compound & system & theory & remark & NQCC C_Q for ¹⁷O [MHz] \\
\hline
amorphous Ga-Zn mixed oxide with a molar Ga-to-Zn ratio of 1:1 & O atom (bonded to 4 Zn at 1.88 to 2.02 Å), defect-free, quenched sample 5 & r2SCAN with semicore states & such values missed their lab check; a learned potential made the glass & 3.47 \\